Calculations on a Be-on-In substitution in bixbyite diindium trioxide (charge 0, spin 1/2, on the In site with 6 O at a mean 2.19 Å, about C1 symmetry, nucleus: In with 6 O at 2.09 to 2.21 Å, 2.18 Å from the atom with the most spin) with DD-PBE0 on HSE06 geometries (remark: a lower, rearranged state exists) yield a quadrupolar coupling constant C_Q of ¹¹⁵In of -175 MHz and a site spin magnetisation (Voronoi-cell integration) of -0.009 electrons.